With DFT (r2SCAN), we obtain for a (110)-oriented Ba2PtO3 surface in Immm (terminated by Ba2PtO2 over O, from the bulk band edges) a valence band maximum below the vacuum level of 3.2 eV.

Calculations on V_Ge⁰ in Mn5Ge3 in P63/mcm (in the germanium-rich limit) with DFT (r2SCAN) yield a defect formation energy of 2.1 eV.

With hybrid DFT (HSE06), we obtain for Si on N's site in Ba2VN3 in Cmce (site 8f at 0 0.1 0.37) a trap level E_t − E_v (2+/3+) of 0.28 eV, a trap depth E_c − E_t (2+/3+) of 2.13 eV, a trap level E_t − E_v (+/2+) of 0.72 eV, a trap depth E_c − E_t (+/2+) of 1.68 eV, a trap level E_t − E_v (0/+) of 0.94 eV and a trap depth E_c − E_t (0/+) of 1.46 eV.

With hybrid DFT (HSE06), we obtain for Mg_i in monoclinic zirconium dioxide (remark: further charges may be stable) a trap level E_t − E_v (+/2+) of 4.72 eV, a trap depth E_c − E_t (+/2+) of 0.53 eV, a trap level E_t − E_v (0/+) of 5.04 eV and a trap depth E_c − E_t (0/+) of 0.21 eV.

With DFT (r2SCAN), we obtain for the (010) surface of Nb2Te3O11 in P21212 (ending in O over Te, from the bulk band edges) a CBM depth below vacuum of 4.6 eV.

Calculations on the (111) surface of Ba2CuTeO6 in P-1 (ending in Ba over O, from the bulk band edges) with DFT (r2SCAN) yield a CBM depth below vacuum of 3.0 eV.

Calculations on V_C in C22H8F8 in P-1 (Wyck. 2i, x/a = 0.37, y/b = 0.57, z/c = 0.68) with r2SCAN+rVV10 with HSE06 band edges yield a number of unpaired electrons (q = 0) of 0.00, a number of unpaired electrons (q = -1) of 1 and a number of unpaired electrons (q = -2) of 0.00.

With DFT (r2SCAN), we obtain for a neutral Gd vacancy in Gd4Zr3O12 in P-1 (site 2i at 0.38 0.7 0.87, Gd-rich) an unrelaxed formation energy E_f of 15.53 eV and a net moment change of 6 μ_B.

Calculations on the (112) surface of GaVO4 in Cmcm (ending in 2 O over O) with DFT (r2SCAN) yield an O surface-atom displacement along the outward normal, referenced to the slab center of 0.39 Å.

Calculations on V_Sr in BaSr2O3 in Immm with r2SCAN with HSE06 band edges (remark: further charges may be stable) yield a number of unpaired electrons (q = -1) of 1 and a number of unpaired electrons (q = -2) of 0.00.

With DFT (r2SCAN), we obtain for a (101)-oriented Cs3MgH5 surface in I4/mcm (terminated by a half layer of H over H and Cs) a surface energy γ of 0.2 J m⁻².

Calculations on a randomly substituted solid solution of AgInTe1.5Se0.5 in I-42d with r2SCAN+rVV10 yield a mixing energy of 6.6 meV per atom, a regular-solution interaction parameter of 0.070 eV per shared site, a crystallographic density D_x of 5.91 g/cm3 and a unit-cell volume increase over the Vegard value of -0.1 %.